Relaxed structures from a DFT study of these cases:
- N on O's site with added H near the interface of amorphous Al2O3 on bixbyite In2O3(001)
- N on O's site near the interface of amorphous Al2O3 on bixbyite In2O3(001)

They can include metastable forms and reference structures, such as a clean host or a free molecule. Learned potentials proposed many of the starting structures, and made any amorphous part.

A periodic cell (Al44In48NO137, charge +5), relaxed in r2SCAN:
230
Lattice="10.1571 0 0 0 10.1571 0 0 0 26.5713" pbc="T T T"
O 9.746 3.269 0.009
O 2.833 4.43 0.023
O 6.672 4.075 0.103
O 3.929 9.311 0.293
In 2.667 7.731 0.957
In 0.229 9.779 1.044
In 0.014 5 1.072
In 7.609 7.72 1.149
In 2.799 2.61 1.249
In 7.965 2.68 1.163
In 5.343 5.378 1.206
In 5.299 0.448 1.285
O 9.352 1.223 2.044
O 1.254 6.354 2.019
O 6.349 9.052 2.147
O 4.287 3.923 2.234
O 4.013 6.723 2.299
O 1.399 3.645 2.421
O 9.111 8.621 2.438
O 1.739 9.105 2.39
O 8.79 4.136 2.488
O 6.794 6.286 2.5
O 3.722 1.22 2.562
O 6.556 1.685 2.582
In 7.876 0.087 3.325
In 2.725 5.179 3.274
In 10.044 2.679 3.633
In 0.514 7.718 3.613
In 5.541 7.701 3.66
In 4.984 2.612 3.767
In 2.688 0.1 3.994
In 7.806 5.214 4.053
O 4.037 8.685 4.731
O 8.797 1.267 4.822
O 1.4 1.719 4.752
O 6.477 3.657 4.809
O 1.755 6.329 4.805
O 9.136 6.797 4.766
O 6.823 9.167 4.837
O 3.683 4.108 4.885
O 9.255 4.018 5.218
O 6.353 6.417 5.231
O 1.27 9.092 5.176
O 4.122 1.306 5.268
In 0.188 0.495 6.168
In 2.717 2.689 6.193
In 7.811 2.688 6.183
In 5.245 4.877 6.207
In 0.179 5.587 6.18
In 2.697 7.765 6.168
In 7.796 7.771 6.178
In 5.261 9.944 6.176
O 6.358 1.357 7.152
O 1.299 4.063 7.158
O 4.121 6.423 7.157
O 9.233 9.119 7.151
O 1.732 1.287 7.534
O 6.821 4.119 7.536
O 8.774 6.363 7.53
O 3.662 9.192 7.511
O 9.135 1.731 7.586
O 1.371 6.853 7.632
O 6.454 8.741 7.597
O 4.035 3.643 7.67
In 7.794 0.166 8.319
In 2.708 5.258 8.362
In 5.602 2.71 8.722
In 0.467 2.753 8.675
In 4.917 7.761 8.679
In 9.981 7.8 8.729
In 2.702 0.178 9.04
In 7.778 5.259 9.046
O 6.447 6.82 9.834
O 6.868 1.308 9.884
O 9.106 3.691 9.86
O 1.677 4.232 9.92
O 3.684 6.337 9.942
O 8.736 9.235 9.9
O 4.034 1.724 9.989
O 1.363 8.816 9.979
O 4.152 9.118 10.227
O 1.222 1.451 10.256
O 6.345 4.064 10.297
O 9.216 6.468 10.295
In 5.366 0.438 11.117
In 2.628 2.829 11.169
In 2.76 7.762 11.224
In 0.033 10.122 11.213
In 7.759 2.759 11.267
In 0.122 4.935 11.266
In 5.269 5.604 11.263
In 7.782 7.775 11.256
O 4.108 3.98 12.218
O 6.353 9.118 12.212
O 1.241 6.541 12.316
N 2.132 9.817 12.297
O 2.985 0.583 12.367
O 9.115 1.423 12.383
O 6.279 1.788 12.581
O 8.739 4.165 12.639
O 6.795 6.383 12.62
O 9.212 8.764 12.605
O 1.366 3.712 12.706
O 4.031 6.851 12.691
In 7.715 0.12 13.41
In 2.662 5.35 13.449
In 5.073 2.988 13.843
In 9.985 2.818 13.9
In 0.273 7.572 13.918
In 5.509 7.757 13.915
In 7.842 5.339 14.167
In 2.374 0.016 14.834
O 3.763 4.315 14.848
O 6.888 9.06 14.899
O 8.768 7.006 14.971
O 4.133 9.164 14.963
O 0.594 9.291 15.034
O 6.73 3.661 15.09
O 1.875 6.645 15.111
O 8.581 1.221 15.181
O 5.667 1.429 15.196
O 1.043 1.645 15.19
O 9.354 4.223 15.346
O 6.01 6.163 15.28
Al 7.18 2.071 15.807
Al 7.902 8.162 15.98
Al 4.792 0.23 16.088
Al 9.905 0.345 16.122
Al 6.074 4.796 16.337
O 3.257 1.126 16.444
O 1.605 3.975 16.49
Al 3.208 4.723 16.453
Al 10.14 4.75 16.814
Al 1.733 7.062 16.829
Al 1.822 2.168 16.851
O 9.056 9.115 16.953
O 4.713 3.973 17.172
O 0.131 6.458 17.321
O 7.518 4.88 17.42
O 6.996 7.609 17.358
O 5.684 9.989 17.501
O 0.515 1.137 17.582
O 7.297 2.113 17.554
O 3.081 6.114 17.556
O 1.46 8.539 17.794
Al 9.827 8.145 18.322
O 9.773 3.925 18.419
Al 7.467 6.321 18.426
O 2.414 2.846 18.531
Al 8.008 3.456 18.506
Al 5.862 8.436 18.485
Al 6.529 0.872 18.722
Al 4.165 3.179 18.663
O 4.159 8.198 18.852
O 5.925 6.491 19.238
Al 2.551 8.764 19.179
Al 0.697 0.733 19.326
Al 3.821 6.417 19.321
O 4.986 1.773 19.378
O 8.76 6.987 19.442
Al 1.081 3.592 19.527
O 6.822 9.437 19.58
O 9.754 9.499 19.618
O 2.402 0.267 19.712
O 6.868 3.94 19.732
O 4.191 4.579 19.709
O 7.716 1.5 20.007
O 2.137 7.251 19.995
O 0.273 2.185 20.263
Al 5.884 5.3 20.636
O 1.814 4.735 20.651
Al 8.229 9.871 20.659
Al 3.921 0.98 20.768
Al 6.492 2.583 20.947
O 4.352 6.388 21.17
Al 8.475 6.83 21.252
Al 1.498 6.355 21.379
O 3.063 2.41 21.5
Al 3.6 4.198 21.47
O 5.548 1.212 21.72
Al 9.289 2.309 21.684
O 7.201 5.763 21.743
O 3.7 9.5 21.739
O 5.407 3.942 21.797
O 7.879 8.429 21.79
O 9.136 0.563 22.041
O 9.966 6.161 21.95
O 7.76 3.016 22.117
Al 3.967 7.753 22.189
O 0.206 3.402 22.617
O 2.307 7.312 22.682
Al 1.889 2.783 22.926
O 1.462 0.94 22.994
Al 6.814 4.24 23.128
O 2.854 4.428 23.058
Al 2.911 10.136 23.181
Al 6.973 8.36 23.334
Al 10.125 0.059 23.412
Al 9.874 4.976 23.374
Al 5.699 1.181 23.461
O 5.231 7.855 23.468
O 0.076 8.544 23.934
O 6.903 10.059 23.993
O 4.087 0.882 24.116
O 8.333 4.709 24.14
O 6.114 2.731 24.157
O 5.935 5.356 24.27
O 7.886 7.363 24.445
Al 1.719 7.611 24.445
O 0.868 5.79 24.502
O 2.553 9.213 24.587
O 1.722 3.058 24.706
O 9.492 1.056 24.809
Al 2.458 4.832 24.78
Al 4.941 6.679 24.848
O 3.19 6.625 25.145
Al 7.419 5.745 25.312
Al 7.91 0.401 25.381
Al 9.402 7.786 25.384
Al 0.52 2.178 25.602
Al 3.264 0.332 25.723
Al 5.552 2.935 25.801
O 4.158 4.402 25.845
O 6.029 6.806 26.315
O 0.901 7.992 26.263
O 8.585 9.181 26.313
O 6.877 1.366 26.405
O 1.638 1.055 26.531
O 4.288 1.806 26.482
O 8.788 6.336 26.524

A periodic cell (Al44In48NO137, charge +5), relaxed in r2SCAN:
230
Lattice="10.1571 0 0 0 10.1571 0 0 0 26.5713" pbc="T T T"
O 6.649 4.077 0.059
O 1.989 4.555 0.229
O 3.88 9.403 0.3
In 2.658 7.723 0.92
In 0.11 4.94 1.032
In 7.897 2.676 1.124
In 7.596 7.713 1.138
In 0.217 9.793 1.063
In 5.277 0.524 1.222
In 2.731 2.799 1.161
In 5.301 5.386 1.17
O 9.315 1.208 2.081
O 1.195 6.408 2.132
O 6.305 9.07 2.122
O 4.223 3.994 2.216
O 3.988 6.755 2.297
O 1.72 9.12 2.397
O 3.659 1.308 2.503
O 8.775 4.114 2.473
O 6.757 6.288 2.495
O 9.067 8.624 2.458
O 6.509 1.71 2.597
O 1.401 3.593 2.644
In 7.821 0.09 3.282
In 2.656 5.213 3.267
In 9.992 2.65 3.627
In 0.476 7.728 3.612
In 5.5 7.711 3.61
In 4.915 2.635 3.709
In 2.662 0.125 3.926
In 7.785 5.194 3.998
O 4.008 8.69 4.741
O 8.74 1.228 4.843
O 1.344 1.668 4.806
O 6.429 3.648 4.798
O 9.107 6.776 4.787
O 6.795 9.163 4.839
O 3.647 4.112 4.893
O 1.732 6.311 4.882
O 9.198 3.997 5.243
O 6.318 6.413 5.219
O 1.253 9.074 5.186
O 4.092 1.302 5.251
In 0.149 0.454 6.14
In 7.764 2.658 6.138
In 7.758 7.744 6.139
In 5.225 9.927 6.127
In 2.68 2.667 6.151
In 5.213 4.867 6.156
In 0.148 5.558 6.154
In 2.665 7.754 6.152
O 6.316 1.322 7.154
O 1.256 4.032 7.169
O 4.101 6.398 7.168
O 9.21 9.079 7.173
O 6.775 4.09 7.534
O 1.703 1.255 7.57
O 9.087 1.692 7.589
O 8.744 6.336 7.557
O 6.425 8.71 7.6
O 3.645 9.154 7.552
O 3.985 3.608 7.677
O 1.36 6.827 7.682
In 7.762 0.126 8.271
In 2.679 5.217 8.318
In 0.437 2.7 8.627
In 4.896 7.725 8.647
In 5.573 2.68 8.671
In 9.94 7.745 8.716
In 2.665 0.124 9.039
In 7.748 5.213 9.016
O 9.085 3.636 9.84
O 6.873 1.273 9.873
O 1.666 4.185 9.937
O 3.67 6.26 9.948
O 6.414 6.791 9.853
O 8.659 9.175 9.915
O 4.044 1.664 9.972
O 1.296 8.75 10.056
O 1.2 1.381 10.291
O 6.332 4.023 10.306
O 4.087 9.079 10.304
O 9.176 6.425 10.367
In 5.388 0.394 11.06
In 2.634 2.751 11.097
In 10.124 10.082 11.134
In 7.735 2.706 11.241
In 0.091 4.835 11.223
In 5.267 5.57 11.239
In 2.719 7.678 11.152
In 7.729 7.736 11.256
O 4.091 3.937 12.193
O 6.339 9.086 12.223
O 1.236 6.418 12.34
O 9.105 1.353 12.384
O 6.255 1.747 12.592
O 8.772 4.059 12.617
O 9.239 8.808 12.644
N 2.775 0.726 12.745
O 1.384 3.558 12.728
O 6.729 6.334 12.69
O 3.977 6.865 12.695
O 2.075 9.845 12.927
In 2.705 5.215 13.281
In 7.644 0.139 13.436
O 3.274 1.197 13.778
In 4.934 2.886 13.841
In 0.199 7.545 13.779
In 10.017 2.659 13.904
In 5.465 7.764 13.95
In 7.884 5.223 14.093
O 3.79 4.517 14.853
O 8.847 6.841 14.909
O 6.962 8.989 14.877
O 6.587 3.785 15.024
O 1.725 7.515 15.147
O 8.488 1.324 15.159
O 4.234 9.055 15.159
O 0.897 1.083 15.286
O 5.633 1.463 15.255
O 9.342 4.061 15.328
In 2.27 9.589 15.472
O 6.27 6.47 15.573
Al 7.112 2.226 15.769
Al 7.793 7.869 15.912
Al 4.821 0.225 16.167
Al 9.654 0.538 16.31
O 1.563 3.835 16.369
Al 6.121 4.908 16.377
Al 3.174 4.619 16.489
O 3.247 1.035 16.616
O 9.239 9.024 16.618
Al 10.011 4.687 16.843
Al 1.656 7.115 16.908
Al 1.817 2.065 16.952
O 4.746 3.998 17.167
O 7.658 4.854 17.312
O 0.091 6.442 17.328
O 7.285 2.142 17.485
O 2.997 6.085 17.455
O 1.758 8.744 17.529
O 5.831 9.923 17.508
O 0.38 1.228 17.711
O 7.532 7.646 17.679
Al 9.304 8.03 18.265
O 2.424 2.918 18.512
O 9.799 3.893 18.457
Al 8.058 3.301 18.647
Al 5.996 8.401 18.592
Al 6.518 0.932 18.712
Al 4.171 3.226 18.688
Al 7.508 5.978 18.692
O 4.228 8.248 18.84
Al 2.607 8.823 19.091
O 5.917 6.586 19.183
Al 3.826 6.478 19.326
Al 0.622 0.679 19.414
O 4.975 1.797 19.358
O 9.62 9.431 19.505
Al 1.098 3.591 19.583
O 7.069 4.375 19.645
O 8.787 6.832 19.619
O 2.336 0.267 19.726
O 4.22 4.651 19.688
O 6.852 9.566 19.679
O 7.659 1.86 19.817
O 2.135 7.286 19.875
O 0.277 2.175 20.299
O 1.86 4.776 20.638
Al 5.866 5.406 20.707
Al 3.962 0.995 20.815
Al 8.259 9.684 20.776
Al 6.501 2.616 21.021
O 4.375 6.467 21.154
Al 1.533 6.408 21.352
Al 8.526 6.752 21.406
O 3.088 2.43 21.47
Al 3.597 4.207 21.505
O 5.614 1.22 21.726
O 5.438 3.939 21.706
O 3.742 9.529 21.744
Al 9.384 2.316 21.77
O 7.193 5.761 21.826
O 7.868 8.345 21.871
O 9.14 0.537 21.976
O 10.046 6.136 21.997
O 7.838 3.047 22.073
Al 4.005 7.779 22.265
O 0.29 3.421 22.628
O 2.331 7.354 22.654
O 1.445 0.948 22.91
Al 1.961 2.805 22.996
O 2.895 4.424 23.107
Al 2.895 0 23.173
Al 6.967 4.247 23.158
Al 10.146 0.032 23.421
Al 10.008 4.981 23.443
Al 6.924 8.27 23.448
Al 5.715 1.163 23.507
O 5.21 7.755 23.542
O 0.092 8.523 23.912
O 6.893 10.012 23.998
O 4.06 0.945 24.07
O 6.171 2.734 24.12
O 8.459 4.677 24.161
O 6.114 5.374 24.192
O 0.929 5.853 24.52
O 7.959 7.32 24.459
Al 1.744 7.628 24.475
O 2.515 9.278 24.581
O 9.473 1.041 24.747
O 1.732 3.01 24.742
Al 4.875 6.366 24.938
Al 2.47 4.813 25.084
Al 7.491 5.717 25.348
O 3.159 6.751 25.287
Al 7.923 0.345 25.399
Al 9.45 7.746 25.41
Al 0.47 2.177 25.622
Al 5.375 3.225 25.631
O 4.252 4.603 25.63
Al 3.213 0.417 25.736
O 6.062 6.762 26.301
O 0.904 8.034 26.277
O 8.62 9.139 26.307
O 4.254 1.953 26.407
O 1.586 1.064 26.538
O 6.914 1.214 26.478
O 9.606 3.186 26.562
O 8.825 6.316 26.555

A periodic cell (Al44In48NO137, charge +4, net moment 1 μB), relaxed in r2SCAN:
230
Lattice="10.1571 0 0 0 10.1571 0 0 0 26.5713" pbc="T T T"
O 9.642 3.222 0.003
O 8.836 6.335 0.038
O 6.595 4.079 0.087
O 2 4.536 0.325
O 3.903 9.453 0.333
In 2.696 7.765 0.954
In 7.912 2.693 1.116
In 0.108 4.958 1.097
In 0.236 9.833 1.064
In 5.308 0.559 1.238
In 2.728 2.778 1.231
In 7.621 7.751 1.164
In 5.356 5.415 1.258
O 9.332 1.236 2.081
O 1.219 6.44 2.144
O 6.322 9.094 2.134
O 4.233 4.012 2.224
O 4.017 6.777 2.335
O 1.736 9.161 2.401
O 3.681 1.322 2.53
O 8.765 4.125 2.486
O 6.8 6.327 2.531
O 9.089 8.661 2.473
O 6.528 1.737 2.608
O 1.4 3.618 2.693
In 7.837 0.115 3.296
In 2.671 5.237 3.287
In 5.526 7.745 3.643
In 0.489 7.755 3.625
In 4.933 2.656 3.732
In 9.991 2.664 3.655
In 2.674 0.143 3.954
In 7.802 5.212 4.036
O 4.015 8.714 4.738
O 8.75 1.249 4.848
O 1.353 1.68 4.809
O 6.444 3.67 4.804
O 9.119 6.798 4.793
O 6.809 9.182 4.845
O 3.663 4.13 4.891
O 1.74 6.333 4.881
O 6.329 6.431 5.237
O 1.258 9.09 5.188
O 4.105 1.326 5.261
O 9.208 4.015 5.256
In 5.234 9.946 6.143
In 0.156 0.468 6.157
In 2.687 2.691 6.161
In 7.771 2.673 6.159
In 5.22 4.885 6.178
In 0.161 5.58 6.17
In 2.674 7.767 6.158
In 7.77 7.763 6.161
O 6.332 1.336 7.148
O 1.267 4.047 7.163
O 4.102 6.417 7.168
O 9.214 9.094 7.173
O 1.705 1.272 7.548
O 6.787 4.101 7.528
O 3.646 9.173 7.511
O 9.091 1.7 7.592
O 8.75 6.347 7.556
O 6.428 8.728 7.598
O 4.001 3.646 7.66
O 1.357 6.834 7.662
In 7.763 0.137 8.301
In 2.682 5.24 8.341
In 0.442 2.715 8.628
In 5.573 2.685 8.672
In 4.896 7.74 8.65
In 9.951 7.757 8.727
In 2.668 0.126 9.01
In 7.757 5.218 9.022
O 9.083 3.638 9.828
O 6.422 6.79 9.825
O 6.84 1.261 9.883
O 4.037 1.675 9.867
O 1.665 4.182 9.92
O 8.679 9.183 9.911
O 3.648 6.3 9.958
O 1.31 8.751 10.003
O 4.119 9.075 10.222
O 1.188 1.379 10.251
O 6.341 4.024 10.281
O 9.183 6.431 10.359
In 5.312 0.411 11.097
In 2.635 2.715 11.068
In 7.729 2.693 11.233
In 0.085 4.838 11.224
In 5.262 5.569 11.21
In 7.722 7.748 11.244
In 2.745 7.771 11.204
In 0.01 10.071 11.151
O 4.106 3.905 12.106
O 6.324 9.079 12.208
N 3.119 0.633 12.403
O 9.1 1.34 12.367
O 1.236 6.439 12.359
O 6.269 1.739 12.586
O 8.744 4.061 12.592
O 6.732 6.318 12.644
O 9.221 8.812 12.618
O 2.253 9.734 12.603
O 1.349 3.569 12.657
O 3.988 6.839 12.683
In 2.726 5.169 13.168
In 7.623 0.12 13.433
O 3.246 1.287 13.555
In 4.887 2.804 13.81
In 0.148 7.534 13.769
In 10.007 2.644 13.859
In 5.497 7.723 13.936
In 7.823 5.187 14.094
O 3.752 4.414 14.746
O 8.781 6.83 14.848
O 6.97 8.96 14.889
In 2.365 9.828 14.864
O 6.532 3.73 15.011
O 4.245 9.004 15.074
O 0.837 1.123 15.195
O 8.44 1.272 15.17
O 1.526 7.952 15.209
O 5.591 1.394 15.252
O 9.277 3.995 15.283
O 6.227 6.404 15.52
Al 7.058 2.175 15.76
Al 7.836 7.877 15.945
Al 4.791 0.129 16.148
Al 9.657 0.484 16.252
O 1.553 3.711 16.294
Al 6.04 4.87 16.345
Al 3.103 4.616 16.352
O 3.179 0.895 16.498
O 9.215 8.999 16.622
Al 10.073 4.568 16.737
Al 1.521 7.171 16.827
Al 1.813 1.965 16.883
O 4.64 3.991 17.116
O 2.895 6.154 17.07
O 0.038 6.282 17.104
O 7.508 4.827 17.341
O 7.18 2.148 17.483
O 5.775 9.909 17.531
O 0.41 1.116 17.662
O 7.493 7.647 17.692
O 1.225 8.37 18.097
O 9.736 3.787 18.333
Al 9.513 8.096 18.316
O 2.385 2.801 18.462
Al 4.098 3.239 18.635
Al 7.964 3.357 18.589
Al 5.974 8.411 18.601
Al 6.46 0.948 18.718
Al 7.541 6.043 18.664
O 4.159 8.199 18.821
O 5.964 6.635 19.301
Al 2.502 8.623 19.307
Al 0.621 0.623 19.385
O 4.904 1.813 19.362
Al 1.01 3.515 19.447
Al 4.014 6.523 19.576
O 8.88 6.844 19.606
O 9.521 9.505 19.567
O 7.174 4.476 19.711
O 4.179 4.674 19.652
O 6.767 9.596 19.73
O 2.319 0.159 19.779
O 7.591 1.918 19.809
O 2.38 7.119 20.227
O 0.247 2.12 20.265
O 1.768 4.64 20.48
Al 3.943 0.942 20.8
Al 6.048 5.435 20.834
Al 8.206 9.675 20.804
Al 6.477 2.597 21.057
O 4.601 6.478 21.315
Al 3.613 4.118 21.353
Al 8.671 6.729 21.409
O 3.11 2.381 21.528
Al 1.736 6.077 21.646
O 5.598 1.201 21.743
Al 9.338 2.299 21.715
O 5.432 3.94 21.676
O 3.748 9.519 21.804
O 7.895 8.298 21.884
O 9.094 0.538 22.014
O 7.367 5.719 21.951
O 7.804 3.005 22.122
O 10.145 6.093 22.099
Al 4.036 7.784 22.351
O 0.202 3.399 22.631
O 2.658 4.658 22.748
O 2.413 7.336 22.834
O 1.441 0.982 22.944
Al 1.888 2.866 22.9
Al 2.901 0.041 23.21
Al 7.041 4.221 23.243
Al 10.137 0.061 23.432
Al 5.738 1.155 23.52
Al 10.013 4.96 23.524
Al 6.963 8.247 23.469
O 5.238 7.773 23.644
O 0.106 8.558 23.951
O 6.928 10.008 24.007
O 4.093 0.958 24.11
O 6.181 2.733 24.145
O 6.152 5.376 24.228
O 8.49 4.637 24.283
O 7.989 7.316 24.506
Al 1.773 7.69 24.545
O 0.921 5.875 24.622
O 2.519 9.339 24.636
O 1.744 3.155 24.662
O 9.498 1.076 24.777
Al 4.877 6.365 24.963
Al 2.409 4.898 25.233
Al 7.949 0.36 25.407
Al 7.504 5.736 25.397
O 3.163 6.8 25.446
Al 9.475 7.762 25.441
O 4.185 4.601 25.45
Al 0.51 2.249 25.59
Al 5.334 3.261 25.616
Al 3.249 0.462 25.76
O 6.062 6.747 26.341
O 0.911 8.082 26.32
O 8.635 9.157 26.325
O 4.264 1.997 26.436
O 1.623 1.151 26.524
O 6.943 1.217 26.495

A periodic cell (Al44In48NO137, charge +3), relaxed in r2SCAN:
230
Lattice="10.1571 0 0 0 10.1571 0 0 0 26.5713" pbc="T T T"
O 9.632 3.218 0.002
O 8.832 6.332 0.034
O 6.585 4.071 0.089
O 1.992 4.524 0.312
O 3.9 9.448 0.331
In 2.691 7.761 0.959
In 7.905 2.687 1.122
In 0.106 4.949 1.104
In 0.231 9.829 1.069
In 5.302 0.553 1.244
In 2.723 2.774 1.234
In 7.621 7.745 1.168
In 5.359 5.412 1.266
O 9.325 1.232 2.079
O 1.216 6.438 2.14
O 6.319 9.087 2.133
O 4.229 4.005 2.219
O 4.016 6.772 2.333
O 1.734 9.157 2.399
O 3.674 1.317 2.528
O 8.756 4.122 2.487
O 6.801 6.323 2.535
O 9.088 8.656 2.473
O 6.521 1.731 2.609
O 1.387 3.622 2.684
In 7.832 0.109 3.305
In 2.669 5.233 3.294
In 0.486 7.748 3.635
In 4.928 2.652 3.74
In 9.985 2.662 3.665
In 5.526 7.74 3.655
In 2.671 0.137 3.964
In 7.798 5.207 4.052
O 4.008 8.705 4.732
O 8.744 1.248 4.846
O 1.35 1.676 4.796
O 6.441 3.663 4.807
O 9.113 6.794 4.797
O 6.803 9.174 4.846
O 3.659 4.124 4.883
O 1.732 6.328 4.877
O 6.324 6.423 5.242
O 1.251 9.084 5.186
O 4.105 1.319 5.256
O 9.205 4.01 5.261
In 0.147 0.462 6.166
In 2.683 2.687 6.168
In 7.763 2.666 6.177
In 5.215 4.877 6.196
In 0.157 5.576 6.189
In 2.669 7.755 6.169
In 7.767 7.76 6.181
In 5.23 9.94 6.159
O 6.332 1.327 7.156
O 1.266 4.042 7.168
O 4.094 6.411 7.176
O 9.203 9.091 7.18
O 1.702 1.263 7.511
O 6.783 4.092 7.534
O 3.64 9.167 7.491
O 9.08 1.693 7.594
O 4.005 3.651 7.643
O 8.743 6.341 7.562
O 6.424 8.721 7.603
O 1.349 6.816 7.66
In 7.752 0.133 8.347
In 2.681 5.225 8.377
In 0.437 2.707 8.633
In 5.558 2.667 8.694
In 4.888 7.736 8.666
In 9.953 7.756 8.743
In 2.663 0.128 8.994
In 7.754 5.209 9.039
O 4.008 1.673 9.801
O 9.078 3.635 9.83
O 6.421 6.783 9.829
O 6.795 1.236 9.922
O 1.674 4.142 9.942
O 8.701 9.183 9.928
O 3.64 6.307 9.973
O 1.321 8.732 9.975
O 1.134 1.357 10.175
O 4.125 9.07 10.191
O 6.343 4.016 10.281
O 9.182 6.424 10.363
In 2.599 2.625 11.128
In 5.212 0.431 11.19
In 7.728 2.67 11.237
In 0.093 4.833 11.23
In 5.257 5.556 11.218
In 2.76 7.82 11.234
In 7.719 7.758 11.244
In 0.072 10.054 11.192
O 4.111 3.905 12.102
O 6.324 9.079 12.215
N 3.178 0.788 12.299
O 9.128 1.336 12.376
O 1.246 6.456 12.36
O 2.223 9.825 12.488
O 6.311 1.758 12.629
O 8.741 4.051 12.591
O 6.738 6.317 12.646
O 9.216 8.802 12.626
O 1.325 3.607 12.678
O 4 6.851 12.688
In 2.741 5.168 13.146
In 7.633 0.125 13.426
O 3.259 1.377 13.603
In 4.869 2.786 13.827
In 0.163 7.541 13.774
In 10.017 2.644 13.868
In 5.512 7.738 13.926
In 7.833 5.183 14.082
O 3.78 4.466 14.748
In 2.425 9.896 14.722
O 8.804 6.814 14.859
O 6.994 8.959 14.888
O 6.543 3.734 15.02
O 4.258 8.991 15.084
O 0.858 1.145 15.212
O 8.461 1.266 15.18
O 1.526 8.043 15.202
O 5.616 1.39 15.28
O 9.285 3.999 15.3
O 6.258 6.421 15.533
Al 7.08 2.176 15.756
Al 7.83 7.855 15.94
Al 4.787 0.129 16.148
Al 9.682 0.467 16.246
O 1.57 3.737 16.309
Al 3.114 4.651 16.343
Al 6.05 4.876 16.335
O 3.19 0.9 16.493
O 9.215 8.989 16.637
Al 10.094 4.592 16.738
Al 1.818 1.958 16.849
Al 1.541 7.228 16.798
O 4.644 4.019 17.12
O 2.9 6.19 17.064
O 0.063 6.315 17.113
O 7.509 4.827 17.356
O 7.192 2.148 17.486
O 5.769 9.909 17.542
O 0.416 1.118 17.662
O 7.485 7.641 17.697
O 1.239 8.392 18.101
O 9.744 3.807 18.338
Al 9.531 8.078 18.302
O 2.393 2.79 18.461
Al 4.101 3.244 18.622
Al 7.975 3.357 18.579
Al 5.979 8.411 18.599
Al 6.477 0.946 18.71
Al 7.534 6.042 18.666
O 4.168 8.195 18.835
O 5.965 6.628 19.317
Al 2.512 8.626 19.308
Al 0.633 0.615 19.372
O 4.931 1.838 19.372
Al 1.021 3.506 19.435
Al 4.009 6.52 19.575
O 8.879 6.827 19.604
O 9.536 9.49 19.572
O 7.141 4.434 19.719
O 4.176 4.673 19.656
O 6.772 9.594 19.731
O 2.337 0.162 19.786
O 7.622 1.9 19.812
O 2.376 7.12 20.226
O 0.258 2.112 20.259
O 1.768 4.635 20.479
Al 3.946 0.946 20.795
Al 6.034 5.431 20.834
Al 8.214 9.675 20.795
Al 6.471 2.615 21.018
O 4.589 6.475 21.318
Al 3.604 4.116 21.353
Al 8.666 6.727 21.403
O 3.106 2.379 21.531
Al 1.731 6.075 21.64
O 5.598 1.213 21.733
Al 9.319 2.296 21.687
O 5.421 3.943 21.691
O 3.755 9.519 21.808
O 7.362 5.717 21.941
O 7.898 8.297 21.881
O 9.091 0.538 22.013
O 7.79 3.003 22.113
O 10.14 6.091 22.096
Al 4.031 7.784 22.351
O 0.186 3.391 22.615
O 2.644 4.656 22.748
O 2.408 7.335 22.833
O 1.44 0.978 22.945
Al 1.872 2.859 22.889
Al 2.903 0.043 23.208
Al 7.029 4.215 23.234
Al 10.132 0.064 23.427
Al 5.74 1.16 23.506
Al 10.008 4.952 23.516
Al 6.961 8.248 23.462
O 5.236 7.77 23.642
O 0.103 8.56 23.95
O 6.925 10.008 24.002
O 4.097 0.957 24.108
O 6.181 2.73 24.149
O 6.15 5.375 24.224
O 8.484 4.634 24.274
O 7.986 7.316 24.502
Al 1.77 7.69 24.544
O 0.913 5.873 24.616
O 2.522 9.337 24.633
O 1.726 3.153 24.651
O 9.492 1.073 24.778
Al 4.872 6.357 24.961
Al 2.4 4.891 25.221
Al 7.944 0.357 25.407
O 4.177 4.592 25.432
Al 7.502 5.736 25.389
O 3.159 6.795 25.442
Al 9.472 7.76 25.438
Al 0.503 2.247 25.591
Al 5.327 3.255 25.616
Al 3.248 0.46 25.758
O 6.058 6.739 26.339
O 0.91 8.08 26.315
O 8.63 9.152 26.323
O 4.258 1.992 26.435
O 1.619 1.148 26.52
O 6.937 1.21 26.496
